compound  symmetry  case  theory  result
ReSTe(001)  No. 216  15.0 Å film  GGA-PBEsol  avg. NN distance rNN 2.462 Å; film thickness (nucleus to nucleus) 13.19 Å; shortest interatomic distance d_min 2.268 Å
CdSiAs2  R3m  (11-20) surface, 4.2 Å film  GGA-PBE  avg. NN distance rNN 2.386 Å; film thickness (nucleus to nucleus) 3.186 Å; shortest interatomic distance d_min 2.301 Å
PdNiGeSi  Pmn21  (100) surface, 5.2 Å film  GGA-PBE  avg. NN distance rNN 2.336 Å; film thickness (nucleus to nucleus) 3.448 Å; shortest interatomic distance d_min 2.264 Å
PtPd₅Si₃(010)  No. 38  11.2 Å film  GGA-PBE  avg. NN distance rNN 2.427 Å; film thickness (nucleus to nucleus) 9.698 Å; shortest interatomic distance d_min 2.358 Å
titanium arsenide(112̄0)  No. 194  5.5 Å film  GGA-PBE  avg. NN distance rNN 2.468 Å; film thickness (nucleus to nucleus) 4.073 Å; shortest interatomic distance d_min 2.425 Å
Zr2SiGe  Pmn21  (010) surface, 14.0 Å film  GGA-PBEsol  avg. NN distance rNN 2.609 Å; film thickness (nucleus to nucleus) 12.28 Å; shortest interatomic distance d_min 2.515 Å
cadmium oxide  -  (001) slab, about 12 Å thick, with Sr for the outermost Cd  GGA-PBEsol  avg. NN distance rNN 2.347 Å; thickness excluding van der Waals radii 9.595 Å; substituent–host nearest-neighbor distance in the film 2.354 Å
2H-tantalum disulfide  -  2D slab, 3 layers  PBE+D3(BJ)  avg. NN distance rNN 2.468 Å; thickness excluding van der Waals radii 15.20 Å; average interlayer distance d 6.028 Å
InGa₅As₆(010)  No. 8  6.1 Å film  GGA-PBEsol  avg. NN distance rNN 2.472 Å; film thickness (nucleus to nucleus) 4.800 Å; shortest interatomic distance d_min 2.448 Å
NiSi  Pmmn  (010) surface, 11.4 Å film  GGA-PBEsol  avg. NN distance rNN 2.313 Å; film thickness (nucleus to nucleus) 9.773 Å; shortest interatomic distance d_min 2.258 Å
titanium aluminide(112̄0)  No. 187  7.2 Å film  GGA-PBE  avg. NN distance rNN 2.752 Å; film thickness (nucleus to nucleus) 5.569 Å; shortest interatomic distance d_min 2.711 Å
Zr₂CN(101̄0)  No. 166  5.7 Å film  GGA-PBEsol  avg. NN distance rNN 2.095 Å; film thickness (nucleus to nucleus) 4.269 Å; shortest interatomic distance d_min 2.055 Å
InSbSTe2  R3m  sheet, 2 layers  PBE+D3(BJ)  avg. NN distance rNN 2.849 Å; thickness excluding van der Waals radii 16.21 Å; average interlayer distance d 9.419 Å
BiSb3Te6  Pm  sheet, 2 layers  PBE+D3(BJ)  avg. NN distance rNN 3.025 Å; thickness excluding van der Waals radii 17.52 Å; average interlayer distance d 10.07 Å
TiNbC₂(112̄0)  No. 166  9.3 Å film  GGA-PBEsol  avg. NN distance rNN 2.116 Å; film thickness (nucleus to nucleus) 7.709 Å; shortest interatomic distance d_min 2.030 Å
Al₂InN₃(101̄0)  No. 164  10.5 Å film  GGA-PBE  avg. NN distance rNN 1.968 Å; film thickness (nucleus to nucleus) 9.581 Å; shortest interatomic distance d_min 1.839 Å